First-principles data

[PBEsol] Pd2Au2Bi (P4/mbm), In at the Au position (In(Au)), substitution level 1/12: DOS within ~0.4 eV of EF = 0.428 states/eV per atom
[r²SCAN-L] Sr2ZrMnO6 (Fm-3m), K at the Sr position (K(Sr)), substitution level 1/8 (remark: not the ground state; doubtful: the moment doesn't fit the electron count, so bands are partly filled on this k-mesh): net μ_spin per cell = 12.19 μB, largest atomic spin magnetic moment = 2.580 μB
[HSE06] KGaSe2 (C2/c): enthalpy of formation = -1.07 eV/atom
[LDA] WIr2Al, (110) film, about 10 Å thick: DOS within ~0.2 eV of EF = 0.657 states/eV per atom